Computed values

Compound	Symmetry	Case	Functional	Remark	Result
NbAsS	Immm	using the NbPS cell parameters	DFT (r2SCAN)	without LO-TO splitting	highest optical phonon frequency at Γ 390 cm-1
Mn₂FeGa	P4/mmm	-	DFT (PBEsol)	-	min. optical phonon freq. at Γ (imag. as negative) 151.9 cm-1